First-principles data

DFT-r2SCAN predicts that the Σ7 (111) twist grain boundary in fluorite NiSi2 has a d_min(Ni-Ni) of 3.61 angstrom, a minimum Ni-Si internuclear distance of 2.19 angstrom and a d_min(Si-Si) of 2.33 angstrom.

DFT-r2SCAN predicts that Ni substituting for Al at the Σ3 (111)[1-10] symmetric tilt grain boundary in CsCl-type NiAl (1.76 solute atoms per nm²) has a d_min(Ni-Ni) of 2.34 angstrom, a minimum Ni-Al internuclear distance of 2.73 angstrom, a q_Bader(Ni solute) of -0.23 e and a normal expansion relative to the clean grain boundary of -0.02 angstrom.

DFT-r2SCAN gives the (013) twin boundary of NiSi with the MnP structure a d_min(Ni-Ni) of 2.57 angstrom, a minimum Ni-Si internuclear distance of 2.19 angstrom and a d_min(Si-Si) of 2.60 angstrom.